{"formula": "barium vanadium oxide (BaV2O6)", "sg": "C222, orthorhombic", "xc": "r2SCAN", "Ba 5p orbital occupancy per atom": 6.0, "centroid of the occupied Ba 5p PDOS (E_VBM = 0) [eV]": -9.82, "V 3d orbital occupancy per atom": 2.9, "centroid of the occupied V 3d PDOS (E_VBM = 0) [eV]": -2.93, "O 2p orbital occupancy per atom": 4.8, "centroid of the occupied O 2p PDOS (E_VBM = 0) [eV]": -1.90}
{"formula": "CsCoTiSe3", "sg": "P21/m", "xc": "r²SCAN+rVV10", "m*_h,b [m_e]": 1.7, "hole effective mass along [001] [m_e]": 2.0, "m_h* normal to the bc plane [m_e]": 18}
{"formula": "La5OSi3", "sg": "P63/mcm, hexagonal", "xc": "r2SCAN", "ε′(633 nm)": 8.5, "imaginary permittivity ε″ at 633 nm": 12}
{"formula": "Cl6GeMn2", "sg": "C2/m, monoclinic", "xc": "HSE06", "calculated bandgap [eV]": 4.36}
{"formula": "Rb2PaI2Br4", "sg": "I4/mmm", "xc": "r²SCAN+rVV10 shifted to the HSE06 gap", "refractive index for 589 nm light polarised normal to the c axis": 1.80, "refractive index n_c at 589 nm": 1.83}
{"formula": "H2Mg4NiO6", "sg": "P-3m1, trigonal", "xc": "r²SCAN+U+rVV10 shifted to the HSE06 gap", "long-wavelength refractive index": 1.72, "ion-clamped dielectric constant": 2.95, "refractive index at 589 nm": 1.74, "optical birefringence (λ → ∞)": 0.014, "double refraction for 589 nm light": 0.013, "Abbe value": 52}
{"formula": "rubidium cerium actinium selenide (Rb2CeAcSe4)", "sg": "P2/m, monoclinic", "xc": "r²SCAN+rVV10", "first-neighbor distance r(Ce–Se) [Å]": 3.01, "first-neighbor distance r(Ac–Se) [Å]": 3.10, "first-neighbor distance r(Rb–Se) [Å]": 3.43}
{"formula": "Ce3ONSe2", "sg": "C2/m", "xc": "r2SCAN", "N 2p orbital occupancy per atom": 3.8, "centroid of the occupied N 2p PDOS (E_VBM = 0) [eV]": -3.08, "Se 4p orbital occupancy per atom": 4.6, "centroid of the occupied Se 4p PDOS (E_VBM = 0) [eV]": -3.65}
{"formula": "rhodium bismuth phosphide (RhBiP)", "sg": "P21/c, monoclinic", "xc": "r2SCAN", "ΔE_f [eV per atom]": -0.47}
{"formula": "AsSiZr", "sg": "P4/nmm, tetragonal", "xc": "r2SCAN", "electric field gradient V_zz at Zr [×10²¹ V/m²]": 2.11, "Zr quadrupolar asymmetry parameter η_Q": 0.00, "absolute value of eQV_zz/h at the zirconium nucleus [MHz]": 8.97, "highest pure quadrupole resonance frequency of zirconium [MHz]": 2.69, "electric field gradient V_zz at Si [×10²¹ V/m²]": -5.41, "Si quadrupolar asymmetry parameter η_Q": 0.00}
{"formula": "intermetallic Ti5Fe6Al", "sg": "Immm, orthorhombic", "xc": "r2SCAN", "volume-normalised absorption cross-section of a small spherical particle in water over 400–700 nm [μm²/μm³]": 6.5, "volume-normalised absorption cross-section of a small spherical particle in water over 700–1350 nm [μm²/μm³]": 1.9}
{"formula": "Sc2TiNiIr2Al3", "sg": "Amm2", "xc": "r2SCAN", "volume-normalised absorption cross-section of a small spherical particle in water over 400–700 nm [μm²/μm³]": 14, "volume-normalised absorption cross-section of a small spherical particle in water over 700–1350 nm [μm²/μm³]": 4.5}
{"formula": "intermetallic LaPtCuGa2", "sg": "P4/nmm, tetragonal", "xc": "r2SCAN", "resistivity × MFP, worst axis [×10⁻¹⁶ Ω m²]": 26.0}
{"formula": "Pt2IrTe6", "sg": "C2/m", "xc": "r²SCAN+rVV10", "Te 5p orbital occupancy per atom": 4.1, "tellurium 5p band centre (filled states only, Fermi level at zero) [eV]": -3.31}
{"formula": "barium thulium neptunium oxide (BaTmNpO6)", "sg": "P-31c, trigonal", "xc": "HSE06", "remark": "4f levels left out", "calculated bandgap [eV]": 3.19}
{"formula": "C7H9N3S", "sg": "P21/c", "xc": "HSE06", "calculated lowest direct bandgap [eV]": 4.40, "calculated energy gap including spin-orbit interaction [eV]": 4.34}